[rev-vdW-DF2] elementary step *SiH2F → *SiH2 + *F on the Si/Ti-terminated (131) facet of TiSi2 (C54 structure, a < b < c): F–Si distance in the transition state, breaking bond = 1.97 Å, TS imaginary mode frequency with a frozen slab (absolute value) = 96 1/cm, net charge on the adsorbate at the saddle point (Bader partitioning) = -0.53 e, ZPVE correction to the forward barrier height = -0.02 eV
[ωB97X-D3(BJ)] gaseous cyclo[NHSiH2NHSiH2] (remark: a structure keeps a stray imaginary mode): permanent dipole moment = 0.00 D
[B2GP-PLYP-D3(BJ)//ωB97X-D3(BJ)] capture of a free electron by vapor-phase PH2(NH2) with dissociation to PH2⁻ + NH2 (remark: not checked against measurements): thermochemical threshold E_th(0 K) = 2.02 eV
[RPBE ΔSCF on r²SCAN+rVV10 geometries] bare NiAl(110), S atom (bonded to 2 C, and to Ni of the surface) of intact adsorbed thiophene, coverage 1.08 per nm² (remark: not checked against measurements): core-level S 2p3/2 binding-energy shift (relative to S bonded to 2 C in gaseous thiophene, after adding the adsorbate-free surface's work function) = -1.98 eV